First-principles data

When ordered Ga0.4Al0.6As [Imm2] is calculated with PBEsol, the bulk modulus B0 is 71 GPa.

We ran PBEsol on Sr2Cu2GeSi [P4mm] and found that its bulk modulus B0 is 49 GPa.

When HfZr2Zn3Al6 [C2/m] is calculated with PBEsol, the bulk modulus B0 is 113 GPa.

When Mg2Y2CuAu3 [I4mm] is calculated with PET-MAD-S 1.6 (machine-learned potential), the bulk modulus B0 is 75 GPa.